DFT results

formula, space group, case, method, result
L12 TiPt3, Pm-3m, -, PBEsol+DMFT, computed E_gap 0.0 eV
Rb2Zn2AsP, P-6m2, "(1,1) superlattice", HSE06, enthalpy of formation -0.5 eV atom⁻¹